Computed values

* tetragonal Sn2Pt5Sc (I4/mmm): DFT (PBEsol) DOS within ~0.2 eV of EF 0.461 states/eV per atom
* orthorhombic MnSc2S (Cmcm): r2SCAN meta-GGA DOS within ~0.2 eV of EF 0.808 states/eV per atom